compound; space group; theory; remark; result
Li₂CaAg₂P₂; #166; LDA; doubtful: it includes the strain energy of another functional's geometry; E_f -0.7 eV per atom
Sr₅Pb₃O₈; #44; vdW-DF-C09; doubtful: it includes the strain energy of another functional's geometry; formation energy referenced to the Pbcm phases of PbO and SrO -9.283 meV/atom